Formula	Symmetry	Method	m_h* along b [m0]
PbUBr₆	C2/c	r2SCAN+rVV10	37